{"compound": "H interstitial defect in a low-density amorphous InGaZnO4 network (5.53 g cm⁻³)", "system": "sample-averaged", "method": "HSE06 + transition-state theory with r²SCAN prefactors", "remark": "a learned potential made the glass; the activation energy is too high, to judge by measurements", "log10 defect diffusivity (cm²/s), 100 °C, EF at conduction band minimum, trapping at q = -1": -18.6}